Relaxed structures from a DFT study of cleavage through a sheet of interstitial H in the (111) plane of C (Fd-3m); 36.48 H per nm² or 2 per primitive cell of the plane, neutral cell, cut between atomic planes 1.54 Å apart

They can include metastable forms, forms that only their symmetry keeps from distorting, and reference structures, such as a clean host or a free molecule. Many lattices were held, and may come from another functional. Learned potentials proposed many of the starting structures, and made any amorphous part.

A slab (10 C and 2 H atoms), relaxed in r2SCAN with the first 2 atoms held:
12
Lattice="2.5162 0 0 1.2581 2.1791 0 0 0 23.4" pbc="T T F"
C 2.431 1.351 11.435
C 3.689 2.078 11.947
H 3.689 2.078 6.242
C 3.689 2.078 7.346
C 1.173 0.625 7.833
C 1.173 0.625 9.38
C 2.431 1.351 9.893
C 3.689 2.078 13.489
C 1.173 0.625 14.002
C 1.173 0.625 15.55
C 2.431 1.351 16.037
H 2.431 1.351 17.14

A periodic cell of the crystal with a sheet of the guest (C5H), relaxed in r2SCAN with its height free:
{"group": "R-3m", "cell": {"a": 2.516, "c": 40.079}, "sites": [["C", "6c", 0, 0, 0.0576], ["C", "6c", 0, 0, 0.0963], ["C", "6c", 0, 0, 0.2885], ["C", "6c", 0, 0, 0.3269], ["C", "6c", 0, 0, 0.4417], ["H", "6c", 0, 0, 0.4693]]}

A periodic cell of the crystal with a sheet of the guest (C5H), relaxed in r2SCAN with its height free:
{"group": "R-3m", "cell": {"a": 2.516, "c": 40.227}, "sites": [["C", "6c", 0, 0, 0.0587], ["C", "6c", 0, 0, 0.173], ["C", "6c", 0, 0, 0.2114], ["C", "6c", 0, 0, 0.4041], ["C", "6c", 0, 0, 0.4426], ["H", "6c", 0, 0, 0.0312]]}
